Simulation summary

When a surface As atom (bonded to H and 3 Ga; 0.6 Å below the adsorbate-free surface's top heavy atom) beside the adsorbed product of the step N2H4 → NHNH2* + H* (N2H4 dissociates at a bond to H) on bare GaAs(110) (coverage 0.74 per nm²) is calculated with PBEsol ΔSCF on r2SCAN+rVV10 geometries (remark: its lab check passed, but had no case like this; the product may have lower forms), the As 3d5/2 binding energy shift relative to the substrate peak is 0.44 eV.